First-principles data

Calculations on CdS/Hg0.3125Cd0.6875S on ZnSe(001) with HSE06+SOC yield an electron barrier from the first layer into the second of -0.405 eV, a hole barrier from the first layer into the second of -0.232 eV, a theoretical first layer's gap of 2.041 eV and a theoretical second layer's gap of 1.403 eV.
Calculations on KTaO3/KTa0.75Nb0.25O3 on a (001) K0.5Na0.5Ta0.5Nb0.5O3 substrate with a dielectric-dependent hybrid+SOC (remark: this method failed a lab check: barrier for electrons) yield an electron barrier from the first layer into the second of -0.256 eV.
Calculations on Ge/ZnS0.5Te0.5 on a (110) Ge substrate with HSE06+SOC (remark: this method failed a lab check: barrier for electrons) yield an electron barrier from the first layer into the second of 0.433 eV.
Calculations on In0.25Al0.75As0.3125P0.6875/GaAs on a (001) GaAs substrate with HSE06+SOC yield an electron barrier from the first layer into the second of -0.043 eV, a hole barrier from the first layer into the second of -0.682 eV, a theoretical first layer's gap of 2.029 eV and a theoretical second layer's gap of 1.304 eV.
With a dielectric-dependent hybrid+SOC, we obtain for Sr0.5Pb0.5ZrO3/BaHf0.75Sn0.25O3 on a (001) LaScO3 substrate (remark: this method failed a lab check: barrier for electrons) an electron barrier from the first layer into the second of 0.763 eV.
Calculations on ZnSe/Al0.6875Ga0.3125P0.625Sb0.375 on Ge(110) with HSE06+SOC (remark: this method failed a lab check: barrier for electrons) yield an electron barrier from the first layer into the second of 0.036 eV.
Calculations on In0.4375Ga0.5625As/In0.875Ga0.125As0.375P0.625 on a (001) InP substrate with HSE06+SOC yield an electron barrier from the first layer into the second of 0.109 eV, a hole barrier from the first layer into the second of 0.248 eV, a theoretical first layer's gap of 0.627 eV and a theoretical second layer's gap of 0.985 eV.
With HSE06+SOC, we obtain for Hg0.625Mg0.375S0.5Te0.5/MgS0.5625Te0.4375 on a (001) GaSb substrate an electron barrier from the first layer into the second of 1.549 eV, a hole barrier from the first layer into the second of 0.519 eV, a theoretical first layer's gap of 0.871 eV and a theoretical second layer's gap of 2.939 eV.